According to r2SCAN+rVV10, NiC6Bi2 (R-3m, no. 166) has a ΔHf of 0.07 eV atom⁻¹.
According to r2SCAN+U, Tl2CoF4 (C2/m, no. 12) has a ΔHf of -2.12 eV atom⁻¹.
According to r²SCAN, YTa2N2 (R-3m) has a ΔHf of -1.32 eV atom⁻¹.
At the r2SCAN+U+rVV10 level, NiCrBr4 (Pc) shows a ΔHf of -0.80 eV atom⁻¹.